Within Boltzmann equation in r²SCAN, Mo2SrO7 [No. 15] (temperature: 300) is found to have a mean width of the phonons, as a share of their frequency, at 300 K by the Boltzmann equation in r2SCAN of 47.85 %.

Within GGA-PBEsol, a (001) slab of AlZnNi3Ge5 [No. 71] (without spin polarization) is found to have a surface energy of 1.1 J/m2.